According to derived from perturbation theory for the dielectric response (r2SCAN), ScTaS4 in P2/m has a largest principal refractive index of 3.87 and a maximum principal-axis Born charge Z* for Sc of 5.97 e. At the r2SCAN+rVV10 level, RbIO2F2 in Pca21 shows a density ρ of 4.35 g/cc, an energy above the convex hull of competing phases of 5 meV atom⁻¹ and an E_coh of 3.22 eV/atom.